First-principles data

Calculations on MgSc3In(001) (space group No. 63) (9.3-Å-thick slab) with DFT-r2SCAN yield a workfunction of 3.61 eV.
Calculations on TiCuGeSi(101) (space group No. 129) (10.0-Å-thick slab) with DFT-PBEsol yield a workfunction of 5.00 eV.
Calculations on Sc2NS(11-20) (space group No. 194) (8.3-Å-thick slab) with DFT-r2SCAN yield a workfunction of 2.89 eV.
With r²SCAN+rVV10, we obtain for the (110) surface of Ta4Nb5Rh (space group P4/mmm) (9.2 Å film) a workfunction of 4.68 eV.
Calculations on the (100) surface of Mg2B (space group C2/m) (10.8 Å film) with r²SCAN+rVV10 yield a workfunction of 3.61 eV.
With DFT-HSE06, we obtain for FeIr2Pd(11-20) (space group No. 166) (8.1-Å-thick slab) (remark: doubtful) a workfunction of 4.56 eV.
Calculations on Sc2IrCo(110) (space group No. 225) (11.1-Å-thick slab) with optB88-vdW (remark: doubtful) yield a workfunction of 3.57 eV.
With DFT-HSE06, we obtain for NbPt3Al2(101) (space group No. 123) (8.2-Å-thick slab) a workfunction of 4.44 eV.
Calculations on a thin film exposing the (110) face of Mg2Sc3Ni2 (with a thickness of about 11 Å, orientation given in the ordered crystal's own axes) with DFT-PBEsol yield a workfunction of 3.66 eV.
With DFT-r2SCAN, we obtain for Sc2ZrNiAu2Al3(010) (space group No. 38) (18.7-Å-thick slab) a workfunction of 3.80 eV.
With LDA+U, we obtain for a thin film exposing the (10-10) face of WTi2O6 (~13 Å thick, indexed on the ordered crystal's axes, outermost Ti replaced by V) (remark: doubtful) a workfunction of 3.51 eV.
With DFT-r2SCAN, we obtain for the (001) surface of ZrNbSb (space group I4/mmm) (7.4 Å film) a workfunction of 3.17 eV.